Simulation summary

HISS predicts that F on N's site next to a vacancy of Ga in wurtzite GaN (P63mc) (net spin 2 μB at charge +1 and 1 μB at charge 0) (remark: the spin is unsure) has a ΔQ (+1/0) of 1.84 amu^½ Å and a max. atomic displacement, +1/0 of 0.12 Å.
PBE0-D3(BJ)//ωB97X-D3(BJ) gives the vapor-phase elimination of atomic Cl from ZrCl<sub>3</sub>(NC<sub>4</sub>H<sub>8</sub>) to give ZrCl<sub>2</sub>(NC<sub>4</sub>H<sub>8</sub>) (ligand: pyrrolidino) (remark: not checked against measurements) a BDE at 0 K of 4.98 eV.
r2SCAN ΔSCF on r2SCAN+rVV10 geometries predicts that a C atom (in C8H20MoN3; bonded to N and 3 C; one of 2 alike) of the adsorbed product of the step O-Mo(NtBu)2(NMe2)* + NH3 → O-Mo(NtBu)2(NH2)* + HNMe2 (earlier: Mo(NtBu)2(NMe2)2 binds at O-H and loses NMe2 as HNMe2) on hydroxylated α-cristobalite SiO<sub>2</sub>(101) (single silanols, 4.9 OH/nm²) (surface concentration Γ = 0.61 nm⁻²) (remark: not checked against measurements; the product may have lower forms) has a core-level C 1s binding-energy shift (relative to C bonded to N and 3 C in gaseous Mo(NtBu)2(NMe2)2) of 0.47 eV, an initial-state part of the C 1s shift (relative to C bonded to N and 3 C in gaseous Mo(NtBu)2(NMe2)2) of 0.90 eV and a final-state (screening) part of the C 1s shift (relative to C bonded to N and 3 C in gaseous Mo(NtBu)2(NMe2)2) of -0.43 eV.
r2SCAN+rVV10 predicts that polar orthorhombic (Pca21) Hf0.5Zr0.5O2 with Ti on 6.25% of the cation sites ((111) film at +1% biaxial strain, one quasi-random Hf15Zr15Ti2O64 cell) has a cell volume normalised by the number of cation sites of 33.62 Å^3, a mean polar off-site displacement of the anion sublattice from fluorite of 0.266 Å and a σ<sub>∥</sub> (mean in-plane stress, tensile positive) of 3.0 GPa.
transition-state theory on r2SCAN+rVV10 predicts that the reaction Si-N + NH3 → Si-NH2 + H-N of one molecule with one Si-N bond in amorphous-phase Si<sub>2</sub>N<sub>2</sub>O (at one 1.87 Å Si–N bond selected for a low-energy product, attacked Si coordinated by 1 O and 3 N, leaving N by 3 Si at 89° and 153° to that bond) (remark: not checked against measurements; a learned potential made the glass; the highest of 2 saddles; no tunnelling or back reaction) has a log₁₀(k<sub>0</sub>/s⁻¹) at 25 °C, with the zero-point term absorbed into the prefactor k<sub>0</sub> of 14.3, a base-10 logarithm of the unimolecular rate constant in s⁻¹ for reaction of the pre-reactive complex at 400 °C of 5.7, a log₁₀ k<sub>eff</sub> (effective rate per bond in s⁻¹, equilibrium with 1 bar gas, 400 °C) of 0.1, a log₁₀(k<sub>0</sub>/s⁻¹) at 400 °C, with the zero-point term absorbed into the prefactor k<sub>0</sub> of 13.3, a base-10 logarithm of the unimolecular rate constant in s⁻¹ for reaction of the pre-reactive complex at 900 °C of 8.6 and a log₁₀ k<sub>eff</sub> (effective rate per bond in s⁻¹, equilibrium with 1 bar gas, 900 °C) of 2.0.
ωB97M-V//r2SCAN+rVV10 predicts that bare m-HfO<sub>2</sub>(-111) with adsorbed MoCl<sub>5</sub> (molecular adsorption, coverage 0.76 nm⁻²) (remark: not checked against measurements; at best metastable, as a reacted form is lower in r2SCAN+rVV10) has an energy of adsorption, negative when adsorption is favorable of -3.83 eV.
HSE06 gives the point defect Na<sub>i</sub> in cubic In<sub>3</sub>AlAs<sub>4</sub> (P-43m, #215) (ordered alloy) (remark: a lower state may be missing; this method missed its lab check) a maximum stable charge state, q<sub>max</sub> of 1 e and a lower limit of the stable charge states of 0.00 e.
DD-PBE0 on HSE06 geometries predicts that B<sub>Si</sub>–B<sub>Si</sub> in 4H-SiC (P6<sub>3</sub>mc, #186) (4H polytype, charge -1, spin 1/2, on the hexagonal site of Si and the hexagonal site of Si, about C1 symmetry, nucleus: Si with 4 C at 1.87 to 1.90 Å, 1.87 Å from the atom with the most spin, mean of 2 alike) has a Voronoi spin population of the atom of 0.011 electrons.